Simulation summary

Calculations on PtTiZrS₆ in No. 156 with r²SCAN+D3(BJ) yield an electron band mass of 0.92 m0.
With DFT (LDA), we obtain for PbCaLi₂Br₆ in No. 146 an electron band mass of 0.92 m0.
With DFT (PBEsol), we obtain for ZrHf₃O₈ in No. 215 an electron band mass of 0.97 m0.
With DFT (PBEsol), we obtain for HfSr₂O₃F₂ in No. 129 an electron band mass of 0.50 m0.
With DFT (PBEsol), we obtain for Zn₃CdMgO₅ in No. 160 an electron band mass of 0.14 m0.
With HLE16, we obtain for HgCd₅S₄Te₂ in No. 1 an electron band mass of 0.19 m0.
Calculations on Y₂CaF₈ in No. 12 with r²SCAN+D3(BJ) yield an electron band mass of 0.65 m0.
Calculations on AlGa₃P₃Sb in No. 160 with DFT (r2SCAN) yield an electron band mass of 0.20 m0.
With DFT (r2SCAN), we obtain for rock-salt barium monotelluride an electron band mass of 0.38 m0.
With HSE06+D3(BJ), we obtain for NaSbOCl4 in C2/m an electron band mass of 0.48 m0.
Calculations on GaAlSc₂N₄ in No. 160 with DFT (PBEsol) yield an electron band mass of 0.37 m0.
With HLE16, we obtain for Mg₆Se₅S in No. 189 an electron band mass of 0.20 m0.
With AK13, we obtain for Sn₂PbMgTe₄ in No. 10 (remark: doubtful) an electron band mass of 0.26 m0.
Calculations on Au₂RbCs₃P₂ in No. 6 with PBEsol+U yield an electron band mass of 0.38 m0.
Calculations on Sr3PCl3 in Pm-3m with BEEF-vdW yield an electron band mass of 0.48 m0.
Calculations on Be2Zn2TeS3 in Cm with DFT (r2SCAN) (remark: doubtful) yield an electron band mass of 0.28 m0.
With hybrid DFT (HSE06), we obtain for Sc₄S₇O in No. 8 an electron band mass of 0.63 m0.
With DFT (r2SCAN), we obtain for MgCaSe₂ in No. 63 an electron band mass of 0.31 m0.
Calculations on InTlCl₄Br₂ in No. 1 with DFT (r2SCAN) yield an electron band mass of 0.83 m0.
Calculations on CdScAsSe in R3m with DFT (PBEsol) yield an electron band mass of 0.19 m0.
Calculations on La4TeSe3S2 in Pm with r²SCAN+D3(BJ) yield an electron band mass of 0.78 m0.
Calculations on Ca₄As₂HBr in No. 166 with LDA (VWN) yield an electron band mass of 0.62 m0.
With r²SCAN+D3(BJ), we obtain for Ca2OTe in I-42d (remark: doubtful) an electron band mass of 0.29 m0.
With PBEsol+D3(BJ), we obtain for Na₆OS₂ in No. 164 an electron band mass of 0.25 m0.